Calculated properties

Pb3Sn in Pmmn / DFT (LDA) (remark: doubtful: it includes the strain energy of another functional's geometry) / formation energy per atom: 0.24 eV per atom
C10H4N2S2 in P21/c, +3% (010) biaxial strain, out-of-plane dimension fixed / r2SCAN+D3(BJ) / mean NN distance: 1.238 Å / shortest bond length from S to its first coordination sphere: 1.708 Å / distance from S to its farthest first-shell neighbor: 1.729 Å
CoZrScSi2 in C2/m / N12 / density of states N(E) averaged over approximately EF ± 0.2 eV: 0.596 states/eV per atom
beta-O in R-3m, +2% biaxial strain in the (0001) plane, other dimensions held / HSE06+D3 (remark: doubtful: two programs disagree under rVV10) / hole effective mass mh* harmonically averaged over directions: 5.098 m_0
RuMoNb2 in Fm-3m / DFT-HSE06 / density of states N(E) averaged over approximately EF ± 0.2 eV: 0.322 states/eV per atom / modulus of rigidity (Hill average): 123.8 GPa / VRH-averaged elastic modulus E: 319.5 GPa / single-crystal elastic constant C11: 500.8 GPa / single-crystal elastic constant C12: 130.1 GPa / single-crystal elastic constant C44: 94.05 GPa
LN-type SnZnO3 / PBEsol+U / computed direct gap Eg,dir: 1.544 eV; vs expt.: band gap 3.4 eV
EuPtAs2 in Cmcm / DFT-PBEsol / formation energy per atom: -0.90 eV per atom
MgCd2Te3 in P3m1 / DFT-r2SCAN / hole effective mass mh* harmonically averaged over directions: 0.285 m_0